CsCl-type TlCl, ion: Cl, by: vacancy, directions: 1
functional: r2SCAN+rVV10 (on a learned potential's structures, which DFT didn't relax again where its forces were small, with any size correction from that potential's own relaxations)
Cl vacancy migration barrier: 0.27 eV